Calculated properties

Rh$_{5}$Zn$_{4}$Al in P4/mmm, tetragonal | PET-OMAD-S (machine-learned potential) | heat of formation: -0.6 eV/atom
AuC6F5 in Cmcm | vdW-DF2 (remark: doubtful: it includes the strain energy of another functional's geometry) | heat of formation: -0.6 eV/atom